First-principles data

gas-phase dissociation ZnHMe⁺ → ZnMe⁺ + H / ωB97M-V//ωB97X-D3(BJ) (remark: not checked against measurements) / ΔE of dissociation at 0 K 1.16 eV
the gas-phase dissociation IrO2Cl2⁺ → IrOCl2⁺ + O / ωB97M-V//ωB97X-D3(BJ) (remark: not checked against measurements; unsure, as CCSD(T) disagrees) / ΔE of dissociation at 0 K 2.64 eV
loss of H⁻ from the loosely bound NHF2⁻ complex to give NF2 in the gas phase / ωB97M-V//ωB97X-D3(BJ) (remark: not checked against measurements) / ΔE of dissociation at 0 K 4.14 eV
gas-phase dissociation RuMeCl3⁺ → RuCl3 + CH3⁺ / ωB97M-V//ωB97X-D3(BJ) (remark: not checked against measurements) / ΔE of dissociation at 0 K 2.55 eV
the gas-phase dissociation MgO⁻ → Mg + O⁻ / ωB97M-V//ωB97X-D3(BJ) (remark: not checked against measurements) / ΔE of dissociation at 0 K 2.30 eV
gas-phase dissociation SeH(OiPr)⁻ → Se(OiPr)⁻ + H / ωB97M-V//ωB97X-D3(BJ) (remark: not checked against measurements) / ΔE of dissociation at 0 K 1.69 eV
the gas-phase dissociation YOCl⁺ → YCl + O⁺ / ωB97M-V//ωB97X-D3(BJ) (remark: not checked against measurements) / ΔE of dissociation at 0 K 11.48 eV
dissociation of gaseous IrO2Br2⁺ into IrOBr2 and O⁺ / ωB97M-V//ωB97X-D3(BJ) (remark: not checked against measurements; unsure, as CCSD(T) disagrees) / ΔE of dissociation at 0 K 7.13 eV